Simulation summary

[transition-state theory on rev-vdW-DF2//r²SCAN+rVV10] (111) surface of silicon with one H atop every top-layer Si atom, etch step (*Si)2SiCl2 → the surface without it + SiCl2(g) (SiCl2 leaving; once the site has reacted with 1 HCl), surface area of 1.15 nm² per cell (remark: r2SCAN+rVV10 missed its lab check on barriers; the products lie above the transition state; the saddle may be that of another motion): log10 of the rate coefficient for barrier crossing in s⁻¹ at 25 °C = -23.8, log10 of the rate coefficient for barrier crossing in s⁻¹ at 250 °C = -7.0, log10 of the rate coefficient for barrier crossing in s⁻¹ at 600 °C = 2.0